Simulation summary

Within WC, Co4PtAl3 [P4mm] (remark: doubtful: it includes the strain energy of another functional's geometry) is found to have a formation energy of -0.31 eV per atom.
Within GGA-PBEsol, YZrNO2 [I212121] (at 8 GPa) is found to have a volume of 12.5 Å³ per atom.